Simulation summary

GGA-PBEsol run on orthorhombic PtSi (Pnma), ε_biax = +3% in the (100) plane finished: density of states within about 0.2 eV of the Fermi level = 0.266 states/eV per atom, energy relative to the unstrained cell = 25.18 meV/atom, mean in-plane stress, positive in tension = 8.618 GPa
r²SCAN run on BeAg2GeS4 (I-4), applied [110]–[001] shear of +3.38% finished: static permittivity = 9
AM05 run on Cu7Al (Fm-3m) finished: energy of formation = -0.1 eV/atom
GGA-PBEsol run on Ti2MoPd3Ge3 (Amm2) finished: energy of formation = -0.6 eV/atom